Simulation summary

We ran evGW@r2SCAN on trigonal Sc3In2GaN6 in P3m1 and found that its calculated direct gap E_g,dir is 2.336 eV. When tetragonal YNiSi in P4/nmm is calculated with HSE06, the calculated band gap is 0.00 eV.